Computed values

BrCClN2Sr2 (space group Cm, No. 8); r²SCAN; mean Bader charge (Sr): 1.63 e; mean Bader charge (C): 1.72 e; mean Bader charge (N): -1.67 e; mean Bader charge (Br): -0.79 e; mean Bader charge (Cl): -0.84 e
As2CaSi (space group C2/c, No. 15); r²SCAN; mean Bader charge (Ca): 1.47 e; mean Bader charge (Si): 1.30 e; mean Bader charge (As): -1.39 e
Sr4Au (space group Pm-3m); r²SCAN; mean Bader charge (Sr): 0.63 e; mean Bader charge (Au): -2.52 e
Al4Ca2MgZn3 (space group P-4m2, No. 115); r²SCAN; mean Bader charge (Ca): 1.37 e; mean Bader charge (Mg): 1.45 e; mean Bader charge (Zn): -1.46 e; mean Bader charge (Al): 0.05 e
Ga2I8NaU (space group P2/m, No. 10); r2SCAN+U; mean Bader charge (Na): 0.87 e; mean Bader charge (Ga): 0.69 e; mean Bader charge (U): 1.98 e; mean Bader charge (I): -0.53 e
Mn4O7 (space group P-1, No. 2); r2SCAN+U; mean Bader charge (Mn): 1.94 e; mean Bader charge (O): -1.11 e
AgIn3Se8Sn2 (space group R3m, No. 160); r2SCAN+rVV10; mean Bader charge (Ag): 0.35 e; mean Bader charge (In): 1.24 e; mean Bader charge (Sn): 1.12 e; mean Bader charge (Se): -0.79 e
Mg2Pd3Sb2 (space group R3m, No. 160); r²SCAN; mean Bader charge (Mg): 1.62 e; mean Bader charge (Pd): -0.94 e; mean Bader charge (Sb): -0.21 e
C22H36F8I2N2O2 (space group P-1); r2SCAN+rVV10; mean Bader charge (C): 0.28 e; mean Bader charge (H): 0.02 e; mean Bader charge (O): -0.60 e; mean Bader charge (N): -0.33 e; mean Bader charge (I): 0.21 e; mean Bader charge (F): -0.67 e
body-centered cubic Sr; r²SCAN; mean Bader charge (Sr): 0.00 e
AlCl6In2Na (space group P-3m1, No. 164); r2SCAN+rVV10; mean Bader charge (Na): 0.88 e; mean Bader charge (In): 0.82 e; mean Bader charge (Al): 2.47 e; mean Bader charge (Cl): -0.83 e
La2Pd3Zn6 (space group P-62m, No. 189); r²SCAN; mean Bader charge (La): 1.57 e; mean Bader charge (Pd): -1.05 e; mean Bader charge (Zn): 0.00 e
La4CoNi3 (space group Pmm2); r²SCAN; mean Bader charge (La): 1.10 e; mean Bader charge (Co): -1.07 e; mean Bader charge (Ni): -1.11 e
Ag2Au2Zn5 (space group C2/m, No. 12); r²SCAN; mean Bader charge (Ag): -0.02 e; mean Bader charge (Au): -0.61 e; mean Bader charge (Zn): 0.25 e
AlNi6Pd (space group P4/mmm, No. 123); r²SCAN; mean Bader charge (Ni): -0.28 e; mean Bader charge (Pd): -0.37 e; mean Bader charge (Al): 2.05 e
In11Rb8 (space group R-3c, No. 167); r²SCAN; mean Bader charge (Rb): 0.71 e; mean Bader charge (In): -0.51 e
O6PbRa2Te (space group Fm-3m, No. 225); r²SCAN; mean Bader charge (Ra): 1.64 e; mean Bader charge (Pb): 1.46 e; mean Bader charge (Te): 3.33 e; mean Bader charge (O): -1.35 e
Zn2(OH)3Cl (space group Pnma); r²SCAN; mean Bader charge (Zn): 1.37 e; mean Bader charge (O): -1.26 e; mean Bader charge (H): 0.59 e; mean Bader charge (Cl): -0.72 e
Al6Cu6La (space group Immm, No. 71); r²SCAN; mean Bader charge (La): 1.22 e; mean Bader charge (Cu): -0.90 e; mean Bader charge (Al): 0.70 e
CaPd8Zn4 (space group I4/mmm); r²SCAN; mean Bader charge (Ca): 1.43 e; mean Bader charge (Pd): -0.37 e; mean Bader charge (Zn): 0.38 e
Y5Ir2Ag2 (space group Cmce); r²SCAN; mean Bader charge (Y): 1.59 e; mean Bader charge (Ir): -2.35 e; mean Bader charge (Ag): -1.62 e
AlPd3 (space group I4/mcm, No. 140); r²SCAN; mean Bader charge (Pd): -0.64 e; mean Bader charge (Al): 1.93 e
F6Fr2InSc (space group Fm-3m, No. 225); r²SCAN; mean Bader charge (Fr): 0.92 e; mean Bader charge (Sc): 2.22 e; mean Bader charge (In): 0.95 e; mean Bader charge (F): -0.84 e
davidlloydite (Zn3(AsO4)2·4H2O); r²SCAN; mean Bader charge (Zn): 1.40 e; mean Bader charge (H): 0.64 e; mean Bader charge (As): 2.83 e; mean Bader charge (O): -1.25 e
Au2Cu4Pd3 (space group C2/m, No. 12); r²SCAN; mean Bader charge (Pd): -0.16 e; mean Bader charge (Cu): 0.30 e; mean Bader charge (Au): -0.37 e
Co2Mn3O8 (space group Pmn21, No. 31); r2SCAN+U; mean Bader charge (Co): 1.46 e; mean Bader charge (Mn): 1.99 e; mean Bader charge (O): -1.11 e
Mn12P7Th2 (space group P-6, No. 174); r²SCAN; mean Bader charge (Th): 1.70 e; mean Bader charge (Mn): 0.56 e; mean Bader charge (P): -1.45 e
C4H12N2O10Se2V2 (space group P21/c, No. 14); r2SCAN+rVV10; mean Bader charge (N): -1.14 e; mean Bader charge (H): 0.23 e; mean Bader charge (V): 2.27 e; mean Bader charge (C): 0.29 e; mean Bader charge (O): -1.05 e; mean Bader charge (Se): 2.13 e
GaIn2Y2 (space group C2/m, No. 12); r²SCAN; mean Bader charge (Y): 1.53 e; mean Bader charge (In): -1.04 e; mean Bader charge (Ga): -0.97 e
HfZrRhCu (space group Amm2); r²SCAN; mean Bader charge (Hf): 1.53 e; mean Bader charge (Zr): 1.50 e; mean Bader charge (Rh): -1.80 e; mean Bader charge (Cu): -1.23 e
Co2NbSi2V (space group Pm, No. 6); r²SCAN; mean Bader charge (Nb): 1.30 e; mean Bader charge (V): 1.18 e; mean Bader charge (Co): -1.05 e; mean Bader charge (Si): -0.20 e
Ag2BiCaSb (space group P4/nmm, No. 129); r2SCAN+rVV10; mean Bader charge (Ca): 1.47 e; mean Bader charge (Ag): -0.29 e; mean Bader charge (Bi): -0.14 e; mean Bader charge (Sb): -0.76 e